| Formula | Symmetry | Case | Functional | Remark | Result |
|---|---|---|---|---|---|
| Si–N bond cleavage in Si(CH3)(OH)2-NHSiH3 (a cluster model of SiCN) by HF2⁻ in aqueous solution | - | microsolvated by 3 extra waters, 1 mol/L etchant, associative route | ωB97M-V/C-PCM//B3LYP-D4 | this method missed its lab check; the change with temperature is unreliable; ωB97M-V's Si-N barriers are far below those from measured etch rates | common logarithm of the transition-state theory (TST) rate per bond per second in 1 molar etchant at 80 °C 0.0 |
| bare Ru(0001) surface | - | C atom (bonded to 2 H, C and Ru) of intact adsorbed RuCpEt(CO)2, at a coverage of 0.99/nm² | r2SCAN ΔSCF on r2SCAN+rVV10 geometries | its lab check passed, but had no case like this; at best metastable, as a reacted form is lower | C 1s XPS peak position on a Fermi-referenced binding-energy scale calibrated with one measured line 283.44 eV |
| gas-phase reaction P(NMe2)3 + HF → PF(NMe2)2 + HNMe2 | - | - | transition-state theory on ωB97M-V//PBE0-D3(BJ) | not checked against measurements; the barrier from the reactants' complex may be much higher | log10 of the effective first-order rate constant in s⁻¹ for 100 Pa of coreactant at 200 °C -4.2; log10 of the effective first-order rate constant in s⁻¹ for 100 Pa of coreactant at 300 °C -3.0; log10 of the effective first-order rate constant in s⁻¹ for 100 Pa of coreactant at 400 °C -2.2 |
| conversion of Si(NH2)4 and H2O2 to NH3 and Si(NH2)3(OOH) in an aqueous medium | - | 1 M in pure H2O, no dissociation, no explicit solvent waters | ωB97M-V/C-PCM//B3LYP-D4 | checked against only a few measurements | Δ_rG(25 °C) -40.2 kJ mol⁻¹ |
| amorphous Si3N4 surface with 4.3 NH2 nm⁻² and 4.3 NH nm⁻² | - | reaction [C2H3O2]* + Ru(dmpd)2 → dmpd* + [C2H3O2]Ru(dmpd) (Ru(dmpd)2 = bis(2,4-dimethylpentadienyl)ruthenium) at a full inhibitor layer of acetic acid (bound by AcOH + NH2* → C2H3O2* + NH3; 4.3 per nm²), less one molecule per cell,, in-plane cell area 1.16 nm², pressure of the gas 10 Pa | transition-state theory on rev-vdW-DF2//r2SCAN+rVV10 | not checked against measurements; from a constrained structure, not a true saddle; its edge-sharing tetrahedra may be unusually reactive; one patch of a glass that a learned potential made; the final products' energy is unknown; the slab has a lower form; with estimated vibrations | log10 of the site-normalized net reaction rate in s⁻¹ at 150 °C, with competing channels neglected -47.7; log10 of the site-normalized net reaction rate in s⁻¹ at 250 °C, with competing channels neglected -39.0; log10 of the site-normalized net reaction rate in s⁻¹ at 350 °C, with competing channels neglected -33.1 |
| splitting of TiS(g) into atomic titanium and atomic sulfur | - | - | B2GP-PLYP-D3(BJ)//ωB97X-D3(BJ) | not checked against measurements; a ground state's spin is unsure | ΔE_diss(0 K) 4.51 eV |
| hydrogenated amorphous carbon (a-C:H) with 36% H (modelled as C96H54) | - | one CO2 molecule, at one cell's lowest site, centred 2.25 Å from the nearest atom of the undisturbed glass, closest contact O to H 2.31 Å | r2SCAN on r2SCAN+rVV10 geometries | not checked against measurements; the glass is a bond-switching model; for the intact gas, which may also react with the glass | E_sol (vs. free gas, < 0 if bound) 0.09 eV |
| interstitial tin within the layer of free-standing single-layer 1T-SnSe2 | - | - | HSE06 | the same atoms are lower as another defect; a carrier spreads over the cell; such sites, shapes and spins missed their lab check | total magnetic moment (spin only) in charge state +1 1 μB |
| aqueous conversion of [Hf(C2H2O3)(OH)2(H2O)3] (pentagonal bipyramidal, singlet, ligand bound by 1 alcohol O and 1 carboxyl O) to [Hf(C2H3O3)(OH)3(H2O)] (octahedral, singlet, ligand bound by 1 alcohol OH and 1 carboxyl O, protonated at coordinated alcohol O) | - | balanced by liquid water; ligand, in any protonation state: glycolate | r2SCAN-D4/SMD//B3LYP-D4 with no outer waters | not checked against measurements | ΔG⦵ at 25 °C -9.7 kJ mol⁻¹ |
| amorphous HfO2 with 6.7 OH per nm² | - | reaction O-H* + Hf(NMe2)4 → O-Hf(NMe2)3* + HNMe2 (Hf(NMe2)4 = tetrakis(dimethylamido)hafnium) at a full inhibitor layer of ethanethiol (bound by EtSH + OH* → C2H5S* + H2O; 3.3 per nm²), 1.19 nm² cell, gas at 10 Pa | transition-state theory on ωB97M-V//r2SCAN+rVV10 | not checked against measurements; from a constrained structure, not a true saddle; one patch of a glass that a learned potential made; with estimated vibrations | log10 of the site-normalized net reaction rate in s⁻¹ at 150 °C, with competing channels neglected -7.9; log10 of the site-normalized net reaction rate in s⁻¹ at 250 °C, with competing channels neglected -7.4; log10 of the site-normalized net reaction rate in s⁻¹ at 350 °C, with competing channels neglected -7.0 |
| a shorted capacitor of wurtzite Al0.67Sc0.33N (0001) between Al(111) electrodes | - | 12 cation planes thick, ordered alloy with zigzag chains of the rarer cation, fcc Al strained to fit the film, abrupt single-domain model | TASK on r2SCAN+rVV10 geometries | the same calculation in r2SCAN+rVV10 missed its lab check; an electrode reconstructed; includes any change in the interface's bonding | Δφ_Bn on switching P from pointing toward the electrode to pointing away from it -0.25 eV |
| antipolar orthorhombic (Pbca) HfO2 with Al on 6.25% of the cation sites and compensating vacancies on 1.56% of the O sites | - | clamped to the polar phase's (111) plane at -3% biaxial strain, in its own lowest orientation, one quasi-random Hf30Al2O63 cell | r2SCAN+rVV10 | not checked against measurements | shortest cell edge in the pseudocubic setting 4.921 angstrom; intermediate-length cell edge in the pseudocubic setting 4.975 angstrom; largest pseudocubic lattice parameter 5.139 angstrom |
| Cu(111) with adsorbed CHCHCHCCO | - | - | RPBE//rev-vdW-DF2 | the same calculation in rev-vdW-DF2 missed its lab check | formation energy referenced to gas-phase CH4, H2O and H2 9.77 eV |
| elementary step cyclo[CH(SiH3)CHCHCHCH]* ⟶ cyclo[CH(SiH2)CHCHCHCH]* + H* on the Si-terminated (111) facet of TiSi2 in the C54 structure | - | - | harmonic transition-state theory on rev-vdW-DF2 | this method missed its lab check on barriers | base-10 logarithm of the forward reaction rate constant in s⁻¹ at 200 °C 11.4; base-10 logarithm of the forward reaction rate constant in s⁻¹ at 300 °C 11.6; base-10 logarithm of the forward reaction rate constant in s⁻¹ at 400 °C 11.7; log10(k_rev/s⁻¹) at 300 °C, per site at unit coverages 9.3; reactive sticking coefficient at 300 °C (log10) -0.3 |
| amorphous Al2O3 with 7.2 OH per nm² | - | reaction Mo(CO)6 → Mo(CO)5* + CO at a full inhibitor layer of ethanol (bound by EtOH + OH* → C2H5O* + H2O; 5.4 per nm²), less one molecule per cell,, 1.11 nm² cell | optB88-vdW//r2SCAN+rVV10 | not checked against measurements; an unconfirmed saddle; one patch of a glass that a learned potential made; the slab has a lower form | saddle-point energy relative to the isolated reactants 2.18 eV; energy barrier with respect to the adsorbed state 3.12 eV |
| low-density amorphous InGaZnO4 (4.75 g/cm³) | - | O atom (bonded to 1 In, 1 Ga and 2 Zn; 2.62 Å from the defect) at an O vacancy holding one H (charge -1; as H on metal; the missing O was bonded to 1 In, 1 Ga and 1 Zn; nearest metals In at 1.7 Å, Zn at 1.8 Å, Ga at 2.3 Å, In at 3.7 Å and In at 4.2 Å) | HSE06 on r2SCAN geometries | such values missed their lab check; a learned potential made the glass; metals trap two of the electrons, and in HSE06 such forms are almost never as stable as charge +1 | ¹⁷O C_Q -1.80 MHz |
| a free-standing (101) film of 8 cation layers cut from polar orthorhombic (Pca21) ZrO2 | - | polar axis c, in-plane lattice relaxed, with areas as cut, with 1 × (OH⁻ added on the positive face and H⁺ added on the negative face) per 37 Å² cell | LDA on r2SCAN+rVV10 geometries | not checked against measurements | γ_surf (mean of both faces, relative to the crystal and free H2O at 0 K) 1.2 J/m2; energy with respect to the bulk monoclinic (P21/c) phase and isolated H2O at 0 K 378.7 meV per cation; bulk energy of the parent phase with respect to monoclinic P21/c bulk 40.1 meV per cation |
| gaseous ScH | - | name: scandium monohydride | PBE0-D3(BJ)//ωB97X-D3(BJ) | not checked against measurements | vertical detachment energy of the anion 0.75 eV |
| SiOCH model surface of methylated a-SiO2 (2.8 Si-CH3/nm², 1.4 OH/nm²) | - | reaction O-H* + AlMe2(OiPr) → O-AlMe2* + iPrOH (AlMe2(OiPr) = isopropoxodimethylaluminium), surface cell area 1.45 nm² | ωB97M-V//r2SCAN+rVV10 | not checked against measurements; one patch of a glass that a learned potential made; the slab may have a lower form | ΔE, separated reactants → adsorbed products -2.05 eV; ΔE, separated reactants → separated products -0.59 eV; by-product desorption energy 1.46 eV |
| free-standing monolayer 1H-MoS2 at 4% biaxial tension with two S vacancies, one in each face and as close as possible, plus one adsorbed Cu atom | - | relaxed adsorbed position, 79 atoms per periodic cell of the sheet | r2SCAN+rVV10 | - | HOMO energy relative to the vacuum level on the atom's side -5.53 eV; E_LUMO vs. vacuum level on the side with the atom -5.05 eV |
| an isolated pair of neutral Na and Ir atoms | - | lowest electronic state found, head-on collision, by centre-of-mass energy | scalar-relativistic ωB97M-V | not checked against measurements | minimum internuclear distance at a collision energy of 300 eV 0.757 angstrom; minimum internuclear distance at a collision energy of 1000 eV 0.535 angstrom; minimum internuclear distance at a collision energy of 3000 eV 0.3684 angstrom |
| an intermediate of the gas-phase ligand exchange RhCl(PF3)2 + SiH2Cl2 → RhH(PF3)2 + SiHCl3 | - | singlet, whose only reacting bonds are the old Rh-Cl and the new Rh-H | ωB97X-D3(BJ) | - | entropy relative to the separated reactants at 298 K and 1 bar -173.0 J/(mol K); d(Rh–Si) of the additional bond between the reactants 2.25 angstrom; order of the additional rhodium-silicon bond between the two reacting species from Mayer analysis 0.96; Hirshfeld partial charge summed over the first reactant's atoms 0.09 e |
| loss of a C atom from CH3C(C)O* to the Ni(111) surface, leaving CH3CO* + C* | - | - | rev-vdW-DF2 | this method missed its lab check | activation energy from the adsorbed reactant 1.10 eV |
| diamond cubic Si | Fd-3m | Sn on Si's site next to interstitial Fe, charge +1, spin 3/2, about C2v symmetry, nucleus: Si with 4 Si at 2.34 to 2.41 Å and 1 Fe at 2.77 Å, 2.77 Å from the atom with the most spin, mean of 4 alike | HSE06 | the isotropic part lacks core polarization | smallest-magnitude principal value of the ²⁹Si hyperfine tensor -4.48 MHz; ²⁹Si hyperfine parameter A_2 (principal values ordered by magnitude) -5.03 MHz; ²⁹Si principal hyperfine coupling constant of largest magnitude -5.76 MHz |
| gaseous CH3CH2CHNCH(CH3)CH2CH3 | - | - | ωB97M-V//ωB97X-D3(BJ) | not checked against measurements | adiabatic ionisation energy 8.34 eV |
| rutile TiO2 | P42/mnm | interstitial Mg (Mg_{i}), each chemical potential set to the energy per atom of the pure element | rev-vdW-DF2 with HSE06 band edges | a lower state may be missing; not checked against measurements | defect formation energy at mid-gap -3.34 eV; energetically most favorable charge state, Fermi level halfway between VBM and CBM 2 e |
| the aqueous cleavage of the Si-F bond of Si(OSiH3)3-F (a cluster model of fluorinated SiO2) by HO2⁻ (keeping its O-O bond) | - | 3 further explicit waters, etchant at 1 mol/L, associative path | LC-ωPBE-D3(BJ)/SMD//B3LYP-D4 | this method missed its lab check; the vibrations don't confirm a saddle | G(TS1) − G(separated reactants) for Si–O formation at 25 °C 32.0 kJ mol⁻¹ |
| TiAl3 | I4/mmm | randomly distributed substitutional Ti on Al sites, DO22 structure, 6.2 defects/100 lattice sites = 8% of Al positions | LDA on PBEsol geometries | - | g(E_F), electronic density of states per atom at the Fermi level 0.59 states/(eV atom) |
| interstitial O at the Σ3 (111)[1-10] symmetric tilt grain boundary in CsCl-type NiAl | - | one solute atom per 0.57 nm² | r²SCAN | not checked against measurements | lowest segregation energy relative to an interstitial site in bulk NiAl (negative = favored) -1.41 eV |
| an extra Mg atom in amorphous SiO2 | - | charge 0, mean over cells' lowest sites | HSE06 on r2SCAN geometries | not checked against measurements; a learned potential made the glass | solution energy relative to an isolated Mg atom -0.86 eV |
| gaseous Bi(OMe)3 | - | name: trimethoxobismuth | B2GP-PLYP-D3(BJ)//ωB97X-D3(BJ) | not checked against measurements | IE_v 9.84 eV; adiabatic ionisation energy 8.89 eV; EA (adiabatic) 0.67 eV; vertical detachment energy of the anion 2.25 eV |
| HfC | Fm-3m | Cu diffusion by exchange with a vacancy, replacing carbon, with a carbon-site vacancy as its partner | RPBE on r2SCAN geometries | the same calculation in r2SCAN missed its lab check | diffusion activation energy at constant vacancy concentration 3.08 eV |